Computed values

Crystal, Symmetry, Method, Largest atomic magnetic moment [μ_B], Volume magnetization μ0M [T], Magnitude of the spin polarization at the Fermi level [%], Ferromagnetic stabilization energy relative to the lowest competing magnetic order [meV per magnetic atom]
Ni9Sn, No. 83, r²SCAN, 0.77, 0.51, 73, 28